First-principles data

With GGA-PBE, we obtain for a (0 0 1)-oriented orthorhombic CrB surface (slab thickness = 4.4 Å) (remark: doubtful) a mean nearest-neighbour distance of 1.926 Å, a height difference between the highest and lowest nuclei in the film of 2.888 Å and a minimum interatomic distance of 1.741 Å.